Calculated properties

Compound & Space group & Theory & Result \\
\hline
LaBa$_3$N$_4$ & I4/mmm, no. 139 & hybrid DFT (HSE06) & computed bandgap 0.00 eV \\
GaVF$_3$ & Pm$\bar{3}$m, no. 221 & DFT (r2SCAN) & magnetic moment per atom 0.00 μ_B/atom \\